First-principles data

| Crystal | Space group | Theory | Remark | Highest zone-center phonon [cm⁻¹] |
|---|---|---|---|---|
| hexagonal NbW4TiC6 (niobium tungsten titanium carbide) | P-6m2 | PBEsol | without LO-TO splitting | 744 |
| cubic double perovskite Ba2ScTaO6 | - | HSE06 | without LO-TO splitting | 826 |
| tetragonal Sc-Co-Pd compound Sc5Co4Pd | P4/mmm | PBEsol | without LO-TO splitting | 315 |
| cubic Cs2CdZnF6 (cesium cadmium zinc fluoride) | Fm-3m | HSE06 | without LO-TO splitting | 443 |
| MgY2Cu | P4/mmm | MACE-MPA-0 (machine-learned potential) | without LO-TO splitting | 210 |
| HfPd6Zn | P4/mmm | r²SCAN | without LO-TO splitting | 208 |
| orthorhombic TaCr2N (tantalum chromium nitride) | Cmmm | MACE-MPA-0 (machine-learned potential) | without LO-TO splitting | 481 |
| monoclinic Cu2SiS3 | - | PBEsol | without LO-TO splitting | 541 |